Calculated properties

Cu(111) on a cubic ZnS(110) substrate, fit 3
functional: r²SCAN+rVV10
minimum interfacial distance: 2.26 angstrom
dipole-induced potential shift at the interface: 0.189 eV

CaF2(110) on a SrN2O6(110) substrate
functional: r²SCAN+rVV10
work of separation W_sep: 0.513 J m⁻²
minimum interfacial distance: 2.28 angstrom
dipole-induced potential shift at the interface: -1.30 eV

CuS2(100) on a BeS(110) substrate
functional: r²SCAN+rVV10
minimum interfacial distance: 2.23 angstrom
dipole-induced potential shift at the interface: -0.497 eV

interface of CdSe with Hg0.25Cd0.5625Mg0.1875Se on Zn0.125Cd0.875Se(001)
functional: HSE06 + spin-orbit coupling
conduction band discontinuity ΔE_c (positive if higher in Hg0.25Cd0.5625Mg0.1875Se): -0.114 eV
valence band discontinuity ΔE_v (positive if higher in CdSe): -0.00880 eV
calculated band gap E_g of CdSe: 1.37 eV
calculated band gap E_g of Hg0.25Cd0.5625Mg0.1875Se: 1.25 eV

interface of β-(Al0.125Ga0.875)2O3 with β-(Al0.75In0.25)2O3 on β-Al0.5Ga1.5O3(001)
functional: a dielectric-dependent hybrid + spin-orbit coupling
remark: this method failed a lab check: barrier for holes
valence band discontinuity ΔE_v (positive if higher in β-(Al0.125Ga0.875)2O3): 0.245 eV

Fd-3m Mg2GeO4(110) on Pmc21 ScAlN2(010) [wurtzite (10-10)], fit 2
functional: r²SCAN+rVV10 with HSE06 band edges
valence band discontinuity ΔE_v (positive if higher in Mg2GeO4): -3.08 eV
conduction band discontinuity ΔE_c (positive if higher in Mg2GeO4): -2.04 eV

HfCa2SiO6 (P2_1/c, monoclinic)
functional: a learned potential, on a structure that the potential relaxed and DFT didn't
MLIP-relaxed volume (no DFT relaxation): 10.83 Å3/atom
formation energy from a machine-learning potential on its own relaxed structure without DFT relaxation: -3.489 eV per atom
energy relative to competing phases from a machine-learning potential, on a geometry optimized with the potential but not with DFT: 103 meV/atom

Aem2 Ta3S2(010) on F-43m ZnS(110)
functional: r²SCAN+rVV10
minimum interfacial distance: 3.28 angstrom
dipole-induced potential shift at the interface: -0.0549 eV

NH4Li3CaLu3BeF17 (R3, rhombohedral)
functional: r²SCAN
ρ_calc: 4.82 g/cm³
energy relative to competing phases: 83 meV/atom
cohesive energy (E_coh): 5.05 eV per atom

GaSb(110)/PbTe(100) heterostructure
functional: r²SCAN+rVV10 with HSE06 band edges
valence band discontinuity ΔE_v (positive if higher in GaSb): 0.708 eV
conduction band discontinuity ΔE_c (positive if higher in GaSb): 0.937 eV

CsF(100)/MgO(100) heterostructure
functional: r²SCAN+rVV10 with HSE06 band edges
valence band discontinuity ΔE_v (positive if higher in CsF): -3.02 eV
conduction band discontinuity ΔE_c (positive if higher in CsF): -2.37 eV

PbF2(110)/TlI(010) heterostructure
functional: r²SCAN+rVV10 with HSE06 band edges
valence band discontinuity ΔE_v (positive if higher in PbF2): -2.05 eV
conduction band discontinuity ΔE_c (positive if higher in PbF2): 1.13 eV